| Crystal | Symmetry | Case | observed | Method | Remark | Result |
|---|---|---|---|---|---|---|
| tetragonal ordered In0.2Ga0.8N | I-4 | - | - | PET-OMAD-S (machine-learned potential) | - | cell volume per atom 12.1 Å³ per atom |
| tetragonal Nb2FePtSn2 | I-42d | - | - | r²SCAN+rVV10 | - | harmonic average of the effective mass of holes over crystal directions 1.072 mₑ |
| orthorhombic W3TiC4 | Pmm2 | - | - | BEEF-vdW | - | cell volume per atom 10.6 Å³ per atom |
| rhombohedral Lu2InSe | R-3m | with the lattice vectors of Sc2InSe | - | PBEsol | - | electronic DOS in a window of about ±0.2 eV centered on the Fermi energy 0.419 states/eV per atom; mean carrier speed at the Fermi energy 5.265 10⁵ m/s; ħω_p (directional average) 4.188 eV; ab-plane unscreened plasma frequency 4.331 eV; unscreened plasma frequency along c 3.887 eV; direction-averaged ρλ 17.45 10⁻¹⁶ Ω m² |
| cubic Na3AuO | Pm-3m | - | - | BEEF-vdW | - | harmonic average of the effective mass of holes over crystal directions 0.718 mₑ; G_VRH 20.18 GPa; isotropic Young's modulus in the Voigt–Reuss–Hill (VRH) scheme 49.90 GPa; C11 60.46 GPa; C12 17.07 GPa |
| cubic CaYIr4 | F-43m | (001) biaxial strain, ε = +3% | - | PBEsol | - | electronic DOS in a window of about ±0.2 eV centered on the Fermi energy 0.911 states/eV per atom; strain energy 24.32 meV per atom; mean in-plane normal stress in the tension-positive convention 7.257 GPa |
| monoclinic Ru3Rh2Al5 | P2/m | with the lattice vectors of Ru3Ni2Al5 | - | r²SCAN | - | electron-phonon resistivity at 300 K 7.9 μΩ cm |
| monoclinic IrAgCu2 | P2/m | - | - | PET-OMat-S (machine-learned potential) | - | cell volume per atom 14.1 Å³ per atom |
| TaWSe3S | Pm | -1.5% biaxial strain in the (001) plane | - | r²SCAN+D3(BJ) | without LO-TO splitting | highest optical phonon frequency at Γ 374 cm⁻¹ |
| Ga2AlSbAs2 | Cm | - | - | r²SCAN | - | harmonic average of the effective mass of holes over crystal directions 0.148 mₑ; G_VRH 41.61 GPa; isotropic Young's modulus in the Voigt–Reuss–Hill (VRH) scheme 103.2 GPa; ν_VRH 0.240; Vickers hardness H_V from an empirical formula 6.283 GPa |
| orthorhombic RuNiGaMg | Pmmm | - | - | optB86b-vdW | - | electronic DOS in a window of about ±0.2 eV centered on the Fermi energy 0.453 states/eV per atom; mean carrier speed at the Fermi energy 4.432 10⁵ m/s; ħω_p (directional average) 4.746 eV; direction-averaged ρλ 12.80 10⁻¹⁶ Ω m² |
| monoclinic YBi3O2S4 | Cm | - | - | PBEsol | - | transverse acoustic velocity v_T in polycrystalline form 1.972 km/s; Debye temperature Θ_D from the average sound velocity 240.6 K |
| Cu2InScO4 | C2/m | - | - | PBEsol | - | G_VRH 38.76 GPa; isotropic Young's modulus in the Voigt–Reuss–Hill (VRH) scheme 106.4 GPa; ν_VRH 0.373; polycrystalline longitudinal elastic wave velocity v_l 5.880 km/s; transverse acoustic velocity v_T in polycrystalline form 2.650 km/s |
| Ba2Al3GaO8 | P1 | - | - | r²SCAN | - | cell volume per atom 15.1 Å³ per atom |
| MnNi3Ga2 | P-3m1 | +0.75% biaxial strain in the (0001) plane | - | PBEsol+SOC | - | electronic DOS in a window of about ±0.2 eV centered on the Fermi energy 0.611 states/eV per atom; highest spin moment of any atom 3.364 μ_B; maximum on-site orbital magnetic moment (absolute value) 0.014 μ_B |
| Ba2Nb2O7 | C2/m | +3% uniaxial strain along [010], other dimensions held | - | r²SCAN | - | static ε_r 8.2 |
| tetragonal ordered Zn0.2Hg0.8Se | I-4 | - | - | MACE-MPA-0 (machine-learned potential) | - | formation energy -0.31 eV atom⁻¹ |
| tetragonal NaCuC2 | P4/mmm | (110) biaxial strain, ε = -1% | - | vdW-DF-cx | - | cell volume per atom 16.9 Å³ per atom |
| Ca2SSe | R-3m | - | - | PBEsol | - | calculated band gap 1.91 eV |
| TiBiS2 | P-6m2 | - | - | LDA | - | cell volume per atom 20.5 Å³ per atom |
| orthorhombic PrInSe2 | Amm2 | - | - | PBEsol | - | formation energy -1.28 eV atom⁻¹ |
| LiO | C2/m | -2.4% uniaxial strain along [010] | unstrained LiO (P63/mmc): density 2.36 g/cm³ (given as specific gravity) | r²SCAN | - | a-axis lattice constant 5.680 Å; cell parameter along the b axis 3.393 Å; lattice parameter c 3.877 Å; D_calc 2.203 g/cc; nearest-neighbor distance averaged over all atoms 1.721 Å; distance from oxygen to the closest atom in its first coordination shell 1.514 Å |
| YAlGa | P-6m2 | - | - | LDA | doubtful: it relaxed to a cell whose proportions differ from the given one's by over 8% | Debye temperature Θ_D from the average sound velocity 418.9 K |
| rhombohedral Na2SrPbCl6 | R3 | shear strain of +1.12% between the [11-20] and [1-100] directions | - | r²SCAN | - | calculated smallest valence-to-conduction band gap at the same k-point 4.788 eV |